First-principles data

r2SCAN run on ZnGa3As4 [I-42m] finished: electric field gradient V_zz at Zn = -0.15 ×10²¹ V/m², EFG asymmetry (Zn) = 0.00, abs(C_Q) for Zn = 0.431 MHz, highest Zn NQR frequency = 0.129 MHz, electric field gradient V_zz at As = -5.33 ×10²¹ V/m², EFG asymmetry (As) = 0.07